Simulation summary

With DFT-LDA, we obtain for 1T-titanium disulfide (-2% uniaxial deformation along [11-20]) a density of states within about 0.2 eV of the Fermi level of 0.245 states/eV per atom, a mean Fermi velocity of 4.057 10⁵ m/s, an energy relative to the unstrained cell of 3.540 meV/atom and a uniaxial stress, positive in tension of -3.176 GPa. Calculations on Ag2 Ga1 Ge1 Sr1 in #44 with HSE yield a density of states within about 0.2 eV of the Fermi level of 0.328 states/eV per atom. Calculations on InAl3N3As in Pm (at 16 GPa) with rMS-RPBEl yield a density of states within about 0.2 eV of the Fermi level of 0.061 states/eV per atom. Calculations on Al1 Mn3 Si2 in #65 (using the Mn3Ga2Al cell parameters) with DFT-LDA yield a density of states within about 0.2 eV of the Fermi level of 0.677 states/eV per atom, a spin polarisation near the Fermi level of -42.04 % and a largest spin moment on one atom of 2.162 μB.